Simulation summary

optB88-vdW//rev-vdW-DF2 gives the reaction MoCl4(g) + 2 H2O(g) → Mo(s) + O2(g) + 4 HCl(g) (remark: this method missed its lab check, putting depositions too far uphill) a reaction energy without zero-point or thermal corrections of 5.57 eV, a reaction free energy at 200 °C with each gas at 1 bar of 4.12 eV, a reaction free energy at 300 °C with each gas at 1 bar of 3.90 eV and a reaction free energy at 400 °C with each gas at 1 bar of 3.67 eV.
r2SCAN+rVV10//rev-vdW-DF2 gives the reaction Ir(acac)3(g) + 45/4 O2(g) → Ir(s) + 9 CO2(g) + 6 CO(g) + 6 H2(g) + 9/2 H2O(g) (acac: acetylacetonate) (remark: this method missed its lab check, putting depositions too far uphill) a reaction energy without zero-point or thermal corrections of -35.87 eV, a reaction free energy at 200 °C with each gas at 1 bar of -46.04 eV, a reaction free energy at 300 °C with each gas at 1 bar of -47.87 eV and a reaction free energy at 400 °C with each gas at 1 bar of -49.71 eV.
r2SCAN+rVV10//rev-vdW-DF2 predicts that the reaction Ru(tmm)(CO)3(g) + 4 HCOOH(g) → Ru(s) + 11 CO(g) + 7 H2(g) (tmm: trimethylenemethane) (remark: this method missed its lab check, putting depositions too far uphill) has a reaction energy without zero-point or thermal corrections of 13.22 eV, a reaction free energy at 200 °C with each gas at 1 bar of 2.66 eV, a reaction free energy at 300 °C with each gas at 1 bar of 0.86 eV and a reaction free energy at 400 °C with each gas at 1 bar of -0.94 eV.
RPBE//rev-vdW-DF2 predicts that the reaction Rh(acac)3(g) + 3/2 Si2H6(g) → Rh(s) + 3 SiH3OC(CH3)(CHC(CH3)(O))(g) (acac: acetylacetonate) (remark: this method missed its lab check, putting depositions too far uphill) has a reaction energy without zero-point or thermal corrections of -1.21 eV, a reaction free energy at 200 °C with each gas at 1 bar of -1.77 eV, a reaction free energy at 300 °C with each gas at 1 bar of -1.89 eV and a reaction free energy at 400 °C with each gas at 1 bar of -2.00 eV.